First-principles data

Formula  Symmetry  Functional  Result
InBi2GaO6  R3  SevenNet-0 (machine-learned potential)  shear modulus (Hill average) 37.51 GPa; Young's modulus (Hill average) 99.48 GPa; elastic constant C11 184.6 GPa; elastic constant C12 112.1 GPa; elastic constant C13 47.33 GPa; elastic constant C33 121.5 GPa
cubic ordered Si0.375Ge0.625  P-43m, no. 215  DFT (LDA)  shear modulus (Hill average) 60.13 GPa; Young's modulus (Hill average) 145.2 GPa; energy of mixing from Si and Ge in the Fd-3m structure 16.33 meV/atom; Poisson's ratio (Hill average) 0.207; Vickers hardness (empirical estimate) 9.079 GPa; longitudinal speed of sound in a polycrystal 6.049 km/s